Simulation summary

We ran PBEsol on rescaled r²SCAN geometries on diffusion of interstitial helium in Ni2Al3 [No. 164] (remark: not checked against measurements) and found that its migration barrier for 3D diffusion without ZPE correction is 3.82 eV and its activation energy for three-dimensional migration including r2SCAN zero-point energy is 3.80 eV.
We ran HSE06-D3(BJ)//r²SCAN+rVV10 on the reaction O-Ta(NMe2)4* + OH → O-Ta(NMe2)3(NMeCH2)* + H2O (hydrogen abstraction by a radical; following O-H* + Ta(NMe2)5 → O-Ta(NMe2)4* + HNMe2; the grafted Ta is bonded to one O of the surface) on α-cristobalite SiO2(101) surface with 4.9 single silanol groups/nm² (A_cell = 1.63 nm²) and found that its computed energy gap of the unreacted thin slab including surface states is 4.71 eV, its E_HOMO − E_vac of the slab before the reaction step is -5.67 eV, its position of the initial slab's lowest empty electronic state relative to E_vac is -0.96 eV, its computed post-reaction bandgap of the thin slab with surface states included and any volatile product desorbed is 2.07 eV, its energy of the slab's highest occupied state with respect to vacuum after reaction and desorption of any gaseous byproduct is -3.67 eV and its E_LUMO of the reacted slab vs. vacuum (any gas-phase product removed) is -1.59 eV.
We ran r²SCAN on r²SCAN+rVV10 geometries on a C atom (in CHO2; bonded to H and 2 O) of reacted HCOOH (split into CHO2 (on Ga) and H (on O)) on hydroxylated β-Ga2O3(010) at a terminal OH coverage of 5.8 nm⁻² and a bridging OH coverage of 5.8 nm⁻² (adsorption density 0.73 nm⁻²) (remark: other products may be lower; less sure, as electrons probably drifted into a level that the hole pulls down) and found that its QTAIM charge of C in the presence of the core hole, including the hole's charge is 0.51 e and its screening electrons gained by the adsorbate with the core hole (Bader count, which overstates charge transfer) is 0.25.
When an ordered monolayer of the carboxylic acid C11H5F17O2 (R-COOH → RCOO* + ½ H2, R = 1H,1H,2H,2H-perfluorodecyl) on bare Pd(111) substrate (surface density 3.05 molecules per nm², 1 in each cell) is calculated with optB88-vdW on rev-vdW-DF2 geometries (remark: this kind of calculation missed its lab check; r2SCAN+rVV10's magnetism here may be an artefact; such changes were mostly too negative; noisy by about 0.05 eV), the work function shift relative to the uncoated surface is 0.63 eV.
We ran rev-vdW-DF2 on solid Cr(C13H14)(CO)3 (C13H14 has SMILES C=CCC1=C(C)Cc2ccccc21) (molecular crystal in the P21/c structure, primitive cell of 4 formula units) (remark: this method missed its lab check on differences between like compounds; this functional's sublimation energies depend on the pseudopotentials) and found that its E_sub (no ZPE or thermal corrections) is 128.6 kJ mol⁻¹, its enthalpy of sublimation at 298 K, estimated as the static sublimation energy minus 2RT is 123.6 kJ mol⁻¹, its cohesive energy of the crystal relative to unrelaxed molecules is 133.1 kJ mol⁻¹ and its molecular relaxation energy (gas-phase minimum minus isolated molecule at its crystal geometry) is -4.5 kJ mol⁻¹.
When gaseous ZnEt(NCO) (name: ethyl(isocyanato)zinc) is calculated with binary-encounter-Bethe (BEB) theory on G0W0 levels//ωB97X-D3(BJ) (remark: not checked against measurements), the electron-impact total ionization cross section (TICS) at 100 eV is 13.3 Å², the electron-impact total ionization cross section (TICS) at 200 eV is 11.3 Å², the electron-impact total ionization cross section (TICS) at 500 eV is 7.19 Å² and the electron-impact total ionization cross section (TICS) at 1000 eV is 4.55 Å².
When a Ga atom (neighbours O at 1.80, 1.85 and 1.86 Å; H at 1.68 Å; nearest metal Ga at 3.08 Å; 1.68 Å from the defect) at an O vacancy holding two H (charge 0; as two H on metals; the missing O was bonded to 3 Ga; nearest metals Ga at 1.9 Å, Ga at 2.0 Å, Ga at 2.1 Å, Ga at 3.7 Å and Ga at 3.9 Å) in amorphous In-Ga oxide (In:Ga = 1:5) is calculated with LAK ΔSCF on r²SCAN geometries (remark: not checked against measurements; a learned potential made the glass), the Ga 2p binding energy relative to the average for gallium in the defect-free film is 0.28 eV.
When the germanium–magnesium complex (GeZr–MgZr) in monoclinic ZrO2 [No. 14] (charge -1, spin 1/2, about C1 symmetry, nucleus: Zr with 7 O at 2.04 to 2.29 Å, 6.69 Å from the atom with the most spin) is calculated with HSE06 (remark: this charge is never the stable one; the isotropic part lacks core polarization), the Zr-91 spin-dipolar hyperfine constant A_dip (A∥ = A_iso + 2A_dip) is -0.22 MHz.
When an O atom (of a hydroxyl; neighbours In at 2.14 Å (which has 5 O), In at 2.28 Å (5 O), In at 2.34 Å (6 O); H at 1.027 Å; 1.03 Å from the defect) at interstitial H (charge +1; as a hydroxyl; nearest metals In at 2.6 Å, In at 2.7 Å, In at 2.7 Å, In at 2.9 Å and In at 2.9 Å) in In2O3 with an amorphous structure is calculated with HSE06 on r²SCAN geometries (remark: such values missed their lab check; a learned potential made the glass), the ¹⁷O quadrupolar coupling constant C_Q is -3.29 MHz and the asymmetry parameter η of the electric field gradient tensor is 0.60.
We ran HSE06 on an O atom (bonded to 1 Si at 1.60 Å and 1 Zr at 2.00 Å with an angle of 102°; 2.3 Å from the defect's centre; 1.4 Å into the amorphous SiO2 from the interface) at interstitial H (charge -1; 2.5 Å into the amorphous SiO2 from the interface) in a stack of non-crystalline ZrO2 layer over a non-crystalline SiO2 underlayer (remark: one small model of the interface) and found that its ground-state intrinsic atomic orbital charge q_IAO of O is -0.86 e.
When the chlorine–hafnium complex (ClO–HfAl) in α-Al2O3 [No. 167] (charge +1, spin 1/2, about C1 symmetry, nucleus: Cl with 3 Al at 2.13 to 2.27 Å and 1 Hf at 2.37 Å, part of the defect, 2.37 Å from the atom with the most spin) is calculated with DD-PBE0 on HSE06 geometries (remark: the isotropic part lacks core polarization), the a_iso(³⁵Cl) is -1.62 MHz and the anisotropic ³⁵Cl hyperfine parameter b (A∥ = a + 2b) is 1.40 MHz.
When rutile GeO2 (P42/mnm) with Ce/(Ce+Ge) = 2.08% (7.5×10²⁰ cm⁻³) (periodic charge-neutral dopants, lattice of the undoped crystal from r2SCAN, site point group mmm, no spin-orbit coupling) is calculated with r²SCAN (remark: not checked against measurements; another form is close in energy, and other methods may prefer it), the number of free charge carriers in the host bands per impurity atom is 0.00.